formula & symmetry & system & expt. & theory & remark & result \\
\hline
V5B6 & Cmmm, #65 & - & - & DFT-r2SCAN & - & bulk elastic modulus 291 GPa \\
CdCrO4 & Cmcm, #63 & - & - & DFT-r2SCAN & - & shear modulus 27 GPa; E 70 GPa \\
rock-salt CaS & Fm-3m & - & density 2.594 g/cm³ (NaCl type, powder, 299 K, X-ray diffraction), cohesive energy 219.1 kcal/mol (rock salt) & r2SCAN+rVV10 & - & ρ 2.62 g/cm3; formation energy with respect to competing phases -400 meV atom⁻¹; cohesive energy Ec 5.13 eV per atom \\
ordered Ga0.5Al0.5Sb(11-20) & R3m, #160 & - & - & r2SCAN+rVV10 & - & E_vac − E_VBM 4.89 eV \\
AlSn16(BF4)7F28 & Cm, #8 & - & - & DFT-HSE06 & - & calculated band gap Eg 5.14 eV \\
ScAg2Cd(110) & Fm-3m, #225 & - & - & the study of adsorption in HSE06+D4 (starting from r2SCAN's structures) & - & ΔE_ads(CO) at the HSE06-D4 level -1.77 eV \\
Sr3MgIrO6 & R-3c, #167 & - & - & DFT-r2SCAN & - & ρ 6.41 g/cm3; formation energy with respect to competing phases -6 meV atom⁻¹; cohesive energy Ec 5.34 eV per atom \\
TiSi2O6 & C2, #5 & - & - & DFT-r2SCAN & - & volume 14.2 Å3/atom \\
YZrN2 & R-3m & - & - & DFT-r2SCAN & - & highest Γ-point phonon frequency without LO–TO splitting 544 cm-1 \\
AgPbBr3 & Cmcm, #63 & - & - & r2SCAN+rVV10 & - & bulk elastic modulus 43 GPa \\
Gd8Lu7IrO24 & P-1, #2 & - & - & DFT-HSE06 & the magnetic order is undecided & net magnetic moment μ 0.00 μ_B/atom \\
ScNiB4 & Pbam & (041) surface, no spin & - & DFT-r2SCAN & - & γ_surf 2.01 J/m² \\